Calculated properties

[ωB97M-V/SMD//B3LYP-D4] breaking of the Si-O bond in Si(OH)2F-OH with H2PO4⁻ as the aqueous etching species, extra explicit waters: 3, etchant: 1 M, mechanism: associative (remark: this method missed its lab check; the change with temperature is unreliable): ΔG‡(80 °C, largest rise from reactants or any earlier minimum) = 41.3 kJ mol⁻¹, per-bond log10 TST rate (rate in s⁻¹) for 1 M etchant at T = 80 °C = 6.8, ΔG‡(160 °C, largest rise from reactants or any earlier minimum) = 57.1 kJ mol⁻¹, per-bond log10 TST rate (rate in s⁻¹) for 1 M etchant at T = 160 °C = 6.1
[r2SCAN+rVV10] amorphous SiO2 network averaging 1/6 OH group per Si atom (model stoichiometry Si36O75H6), one CO2 molecule, at one cell's bottleneck, in a ring of 11 Si and 11 O atoms, centred 1.91 Å from the nearest atom of the undisturbed glass, closest contact O to H 2.18 Å, at the transition state (remark: the glass is a bond-switching model): highest harmonic frequency of the guest (host atoms fixed) = 2440 1/cm, 2nd highest harmonic vibrational wavenumber of the guest in the rigid glass = 1370 1/cm, harmonic wavenumber ν̃ of the 3rd highest guest mode in a rigid glass matrix = 620 1/cm, 4th highest harmonic normal-mode frequency of the gas species with the glass network fixed = 580 1/cm, 5th highest harmonic normal-mode frequency of the gas species with the glass network fixed = 290 1/cm, 6th highest harmonic normal-mode frequency of the gas species with the glass network fixed = 250 1/cm
[PBEsol on r2SCAN geometries] Ta (space group Im-3m, no. 229), vacancy-mediated migration of Os, substituting for Ta, as a complex with a vacant Ta site (remark: the same calculation in r2SCAN missed its lab check on differences between solutes): Ea for diffusion, equilibrium cv = 5.20 eV, Q at fixed vacancy concentration = 1.92 eV
[binary-encounter-Bethe (BEB) theory on Hartree-Fock orbitals with an ωB97M-V threshold] gaseous BMe2(dmp), name: (3-dimethylaminopropyl)dimethylborane (remark: not checked against measurements): peak position of the electron-impact ionization cross section = 75 eV
[r2SCAN ΔSCF on r2SCAN+rVV10 geometries] AlN(0001), with three F for every four top Al atoms, surface F atom (bonded to Al; level with the adsorbate-free surface's top heavy atom; one of 3 alike) beside intact adsorbed MeOH, coverage 1.00 per nm² (remark: its lab check passed, but had no case like this; the slab has an unscreened polarization field; the slab's own field lowers the top's lines by roughly 0.55 eV against the substrate's; a bond of the surface opens): EB(F 1s) (adsorbate-free surface E_vac = 0, calibrated to one experimental line) = 690.59 eV
[HSE06 on r2SCAN geometries] amorphous Ga-Zn-O with Ga:Zn = 1:5, O atom (bonded to 4 Zn at 1.84 to 2.09 Å), undefected host, quenched structure no. 5 (remark: such values missed their lab check; a learned potential made the glass): nuclear quadrupole coupling constant C_Q of ¹⁷O = 0.97 MHz
[r²SCAN] As-segregated Cu(111)/Ru(0001) coincidence interface, most open Cu site substituted, 1 solute/0.72 nm², supercell of 13:12 surface cells, relative rotation 16.1°, strain in Ru -2.7% and -2.7% (remark: not checked against measurements; an idealized interface, with no sites tried inside the Ru): solute binding energy relative to a substitutional site in bulk Cu, negative if bound = -0.42 eV
[r²SCAN] amorphous InGaZnO_x (In/Ga/Zn molar ratio 1/3/6), Zn atom (neighbours O at 1.92, 2.00 and 2.45 Å; H at 1.61 Å; nearest metal Zn at 2.75 Å; 1.61 Å from the defect) at an O vacancy with one H 2.5 Å away (charge -1; as H on metal; the missing O was bonded to 1 Ga and 2 Zn; the metals nearest to the vacant site are Zn at 1.3 Å, Ga at 1.7 Å, Ga at 2.8 Å, Zn at 2.9 Å and Zn at 3.4 Å) (remark: not checked against measurements; a learned potential made the glass; metals trap two of the electrons, and in HSE06 such forms are almost never as stable as charge +1; without the cell's charged background, about 0.2 eV higher per unit of positive charge; with the core hole its sign may differ): ΔEB(Zn 1s, initial state) with respect to the pristine-film Zn average = 0.73 eV, Zn 1s binding energy shift without final-state effects, relative to the same atom in the absence of the defect = 0.45 eV
[GGA-PBEsol] NiSi (space group Pnma, no. 62), randomly distributed substitutional W on Ni sites, 6% of Ni sites, equivalent to 3.1 per 100 total lattice sites: calculated density = 6.50 g/cm³, (V − V_perfect)/V_perfect at equal number of lattice sites (uncertainty ≥ 0.5 pp) = 2.2 %
[RPBE on r2SCAN+rVV10 geometries] TiN/Al0.67Sc0.33N/TiN stack in short circuit ((0001)-oriented wurtzite film, Ti-terminated (111) electrodes), 8 cation planes thick, ordered alloy with zigzag chains of the rarer cation, rock-salt TiN strained to fit the film, abrupt single-domain model, with 1/3 H added for each outermost cation at its top interface, polarized away from the top interface (remark: not checked against measurements; the electrode is strained by up to 5.6%): Φn(top interface) − Φn(stoichiometric top interface) = 0.03 eV
[LC-ωPBE-D3(BJ)/SMD//B3LYP-D4] aqueous Si-Br scission on post-halogen-etch Si (Si(SiH3)3-Br cluster) with F⁻ as the attacking species, extra explicit waters: 6, etchant: 1 M, mechanism: associative (remark: this method missed its lab check; no saddle was found, so a constrained structure stands in for it): free energy of the Si–F bond-forming transition state TS1 relative to the isolated reactants at 25 °C = 23.7 kJ mol⁻¹, free energy of the second transition state (Si–Br bond breaking) relative to the isolated reactants at 25 °C = -24.6 kJ mol⁻¹
[PBEsol ΔSCF on r2SCAN+rVV10 geometries] α-cristobalite SiO2(101) with 4.9 Q³ silanols/nm², Al atom (bonded to 3 I, and to O of the surface) of intact adsorbed AlI3, adsorbed at a surface density of 0.61 × 10¹⁴ per cm² (remark: its lab check passed, but had no case like this; its calibration, in a metal, may not carry over): EB(Al 2p3/2) (adsorbate-free surface E_vac = 0, calibrated to one experimental line) = 80.67 eV